First-principles data

Compound  Space group  System  Functional  Share of Bi p at the bottom of a free layer's empty states [%]  Share of Sb s at the bottom of a free layer's empty states [%]  Share of Sb p at the bottom of a free layer's empty states [%]
BiSb  R3m  orbitals: Bi Sb  r²SCAN+D4  44  3  44